Crystal & Case & Theory & Remark & Work function shift relative to the uncoated surface [eV] \\
\hline
bare W(110) & ordered monolayer of the amine C18H39N (R-NH2 → RNH2*, R = octadecyl), 4.04 molecules per nm², 2 per cell & r2SCAN+rVV10 on rev-vdW-DF2 geometries & this kind of calculation missed its lab check; such changes were mostly too negative & -2.86 \\
clean Ru(0001) & ordered monolayer of the carboxylic acid C11H5F17O2 (R-COOH → RCOO* + ½ H2, R = 1H,1H,2H,2H-perfluorodecyl), 3.17 molecules per nm², 2 per cell & BEEF-vdW on rev-vdW-DF2 geometries & this kind of calculation missed its lab check; such changes were mostly too negative & 0.10 \\
clean Cu(100) & ordered monolayer of the carboxylic acid C5H10O2 (R-COOH → RCOO* + ½ H2, R = butyl), 3.94 molecules per nm², 1 per cell & BEEF-vdW on rev-vdW-DF2 geometries & this kind of calculation missed its lab check; such changes were mostly too negative & -0.68 \\
clean Mo(110) & ordered monolayer of the alkyne C12H5F17 (R-C≡CH → RCC* + ½ H2, R = 1H,1H,2H,2H-perfluorodecyl), 2.38 molecules per nm², 1 per cell & r2SCAN+rVV10 on rev-vdW-DF2 geometries & this kind of calculation missed its lab check; such changes were mostly too negative & -0.05 \\